Ga2AlAs3 (Imm2), +1.6% biaxial strain in the (001) plane, other dimensions held
functional: GGA-PBEsol
minimum optical phonon frequency ω_min at the Γ point (imaginary modes negative): 76.52 cm⁻¹

low quartz (silica), -1.5% biaxial (0001) strain at constant perpendicular cell length
functional: PET-OMat-S (machine-learned potential)
minimum optical phonon frequency ω_min at the Γ point (imaginary modes negative): 122.6 cm⁻¹